Computed values

When In3GaTe4 (P3m1) is calculated with PET-OMAD-S+D3(BJ) (machine-learned potential), the volume is 31.4 Å³/atom. When ordered MoS1.25Se0.75 (P3m1) (+2% biaxial strain parallel to (0001), zero out-of-plane strain) is calculated with PBE+D3(BJ), the calculated band gap is 0.15 eV. When Cl2NbS2 (C2/m) is calculated with GLLB-SC, the electron effective mass is 1.91 m_e. We ran r²SCAN on the manganese nickel selenide MnNiSe2 (P-3m1) (constrained to the FeNiSe2 lattice) (remark: doubtful) and found that its density of states within about 0.2 eV of the Fermi level is 0.277 states/eV per atom, its mean Fermi velocity is 3.833 10⁵ m/s, its spin polarisation near the Fermi level is 62.42 % and its largest spin moment on one atom is 3.666 μB. When the lead zirconium hafnium oxide Pb3ZrHf2O9 (Pmm2) is calculated with HSEsol, the calculated band gap is 3.12 eV. We ran r²SCAN on the rubidium copper titanium nitride RbCuTiN2 (P-4m2) (uniaxial strain ∥ [100]: -3%) and found that its hole mass (harmonic mean over directions) is 1.343 m_e, its energy relative to the unstrained cell is 7.308 meV/atom and its uniaxial stress, positive in tension is -4.595 GPa. When the indium gallium aluminum phosphide In2Ga3AlP6 (Cm) (uniaxial strain ∥ [010]: +3%) is calculated with PBEsol, the lattice constant a is 14.59 Å, the lattice constant b is 4.052 Å, the lattice constant c is 9.352 Å, the density is 4.074 g/cm³, the mean distance to the nearest neighbour is 2.391 Å and the shortest distance from In to its first shell of neighbours is 2.523 Å. We ran PBE on α-V2O5 (Pmmn) (-1.5% biaxial strain in the (100) plane) and found that its hole mass (harmonic mean over directions) is 2.951 m_e, its energy relative to the unstrained cell is 1.891 meV/atom and its mean in-plane stress, positive in tension is -1.467 GPa.